Simulation summary

sapphire (Al2O3), Cu interstitial, charge +2, spin 1/2, about Ci symmetry, nucleus: Al with 6 O at 1.81 to 1.99 Å and 1 Cu at 2.25 Å, 2.25 Å from the atom with the most spin, mean of 2 alike
functional: PBEsol on HSE06 geometries
remark: the isotropic part lacks core polarization
isotropic hyperfine parameter a for ²⁷Al: -5.53 MHz
axial hyperfine coupling constant b of ²⁷Al with A∥ = a + 2b: 0.77 MHz

AlN, Al-site C, charge -2, spin 1/2, about Cs symmetry, nucleus: Al with 4 N at 1.86 to 1.90 Å, 2.95 Å from the atom with the most spin, mean of 2 alike
functional: HSE06 hybrid DFT
remark: this charge is never the stable one; the isotropic part lacks core polarization
isotropic hyperfine parameter a for ²⁷Al: 18.0 MHz
axial hyperfine coupling constant b of ²⁷Al with A∥ = a + 2b: 2.07 MHz